First-principles data

PBEsol on HSE06 geometries gives substitutional Rh on the Hf site (Rh(Hf)) in monoclinic hafnium oxide in P21/c (charge +2, spin 3/2, about C1 symmetry, nucleus: Hf with 7 O at 2.02 to 2.27 Å, 3.88 Å from the atom with the most spin) (remark: hardly checked against measurements for such a metal; a lower, rearranged state exists; the isotropic part lacks core polarization) an isotropic component of the ¹⁷⁷Hf hyperfine tensor of -3.04 MHz and a dipolar ¹⁷⁷Hf hyperfine coupling constant T (A∥ = a_iso + 2T) of -0.14 MHz.